First-principles data

r2SCAN predicts that CaNi3Zn2 [P-62m] has a net spin moment of 0.0 Bohr magnetons per atom.
r2SCAN predicts that ScIrSn [Pnma] has a net transport spin polarization along the majority-spin direction of 0.0 %, a smallest principal plasma frequency of 0.89 eV, a max. eigenvalue of the ω_p tensor of 0.98 eV, a resistivity–MFP product of 122.8 10⁻¹⁶ Ω m², a resistivity times electron mean free path along the axis where the product is smallest of 101.2 10⁻¹⁶ Ω m² and a resistivity scaling figure of merit ρ_0 × λ (worst axis) of 178.6 10⁻¹⁶ Ω m².
r2SCAN gives RbBeNbO4 [P21] an ε_s of 8.
PBEsol predicts that CaAu3P2 [P63/mmc] (wavelength: 633, thickness: 10) has a minimum plasma energy over polarizations of 0.43 eV, an energy width ΔE of the transparent range above the lowest plasmon resonance of 0.00 eV, an optical reflectance for 633 nm light of 33 %, a plasmonic quality factor −ε_1/ε_2 at 633 nm of 0.00, a CIELAB lightness of 69 and a CIE a* of -4.
r²SCAN with independent particles and HSE06's gap, at 589 nm gives Ca2ZnMoN4 [I-4] a double refraction at 589 nm (if that is longer than the direct-gap wavelength) of 0.020 and a refractive index n at 589 nm (below the direct band gap) of 2.53.
r²SCAN+rVV10 predicts that CsNa2PS4 [I-42m] has a volumetric mass density of 2.63 g cm⁻³, an E_compound − E_competing phases of 25 meV/atom and a cohesive energy E_c of 3.46 eV/atom.
Boltzmann equation in PET-OMat, on a structure that the potential relaxed and DFT didn't gives Cs2K2UO5 [C2] (temperature: 300) a wave-like tunneling fraction of κ_L at 300 K from the Boltzmann transport equation with a machine learning potential of 12 %, a 4-phonon scattering normalised by total scattering for heat-transporting modes at 300 K (phonon Boltzmann equation, MLFF) of 17 % and a phonon mean free path at 50% cumulative lattice thermal conductivity at 300 K (BTE, machine-learning potential) of 10.9 nm.
r²SCAN, of the electrons alone, at long wavelengths predicts that HfZrO4 [P-4m2] has a refractive index (RI) of 2.214 and a Δn of 0.120.
r²SCAN+rVV10 gives Bi(BF4)F2 [P1] a calculated direct band gap of 5.91 eV.
r2SCAN gives MgAg3 [Imma] a volumetric mass density of 8.23 g cm⁻³, an E_compound − E_competing phases of 22 meV/atom, a cohesive energy E_c of 2.69 eV/atom and a Fermi-level density of states of 0.26 per eV per atom.
r2SCAN predicts that CaHgPb6 [Fm-3m] has a calculated VBM–CBM gap of 0.0 eV.
GW (G₀W₀@r²SCAN) gives CaLa3ON3 [Pmm2] a calculated VBM–CBM gap of 1.4 eV.
HSE06 predicts that Li2SiO3 [Cmc21] has a calculated direct band gap of 7.49 eV, a volumetric mass density of 2.54 g cm⁻³ and an E_compound − E_competing phases of -38 meV/atom. In the lab, it shows a density of 2.52 g/cm³.
r2SCAN gives Nb2In7C [P-3m1] a planar-surface α_s of 20 %, a plasmonic quality factor −ε_1/ε_2 at 633 nm of 1.18, an optical reflectance for 633 nm light of 81 %, a visible light transmittance of a film 10 nm thick of 13 %, a reflectance contrast between polarisations at 633 nm of 15 points and a mean interband contribution to Im ε between 800 and 2500 nm of 98.6.
r2SCAN gives HgZnGeS4 [I-4] a m*_DOS,e of 0.24 m_e, a minimum directional electron effective mass of 0.24 m_e, an effective electron mass m_n* in the direction of largest mass of 0.28 m_e, a vertical energy gap from the conduction band edge to the next band up of 1.52 eV, a hole DOS mass of 2.88 m_e and a smallest principal effective mass of holes of 0.70 m_e.
the learned potential PET-MAD, at its own relaxed structure and not DFT's gives Ba3Au2Sb4I2 [I4/mmm] a MLIP-relaxed volume of 32.90 Å3/atom, a MLIP formation energy (MLIP-relaxed structures) of -1.115 eV/atom and a formation energy with respect to competing phases, with relaxations and energies from the same ML interatomic potential of 51 meV/atom.